Simulation summary

C₈H₈Br₂ [No. 14]
functional: r2SCAN+rVV10
mean Bader charge (C): -0.03 e
mean Bader charge (H): 0.08 e
mean Bader charge (Br): -0.19 e

SrCa2CuF8 [P-1]
functional: r2SCAN+U
field gradient Vzz (Sr): 3.88 ×10²¹ V/m²
field gradient's asymmetry (Sr): 0.90
quadrupole coupling size (Sr): 28.6 MHz
highest NQR line (Sr): 4.44 MHz
field gradient Vzz (Ca): -1.53 ×10²¹ V/m²
field gradient's asymmetry (Ca): 0.58

TiLi₄F₇ [No. 44]
functional: r2SCAN+U
mean Bader basin volume (Li): 2.9 Å³
mean Bader basin volume (Ti): 8.1 Å³
mean Bader basin volume (F): 16.5 Å³

EuB3O6 [C2/c]
functional: r²SCAN
other spins edge below the valence band top: 0.34 eV
other spins edge above the conduction band bottom: 3.90 eV

Zr₃Na₄S₈ [No. 166]
functional: r2SCAN shifted to the HSE06 gap
refractive index at 589 nm (across c): 3.01
refractive index at 589 nm (along c): 2.41

ZnZrLa₂ [No. 99]
functional: r²SCAN
formation energy: -0.07 eV per atom

Ga₂ZnPd₂Sc [No. 164]
functional: r²SCAN
electrons per atom (filled shells, Ga 4s): 1.3
band centre from the Fermi level (filled shells, Ga 4s): -6.81 eV
electrons per atom (filled shells, Ga 4p): 2.5
band centre from the Fermi level (filled shells, Ga 4p): -3.26 eV

PrCo3P2 [Pmmn]
functional: r²SCAN
states at the Fermi level per eV per atom of its element (Pr 5d): 0.46
states at the Fermi level per eV per atom of its element (Co 3d): 0.62
states at the Fermi level per eV per atom of its element (P 3p): 0.21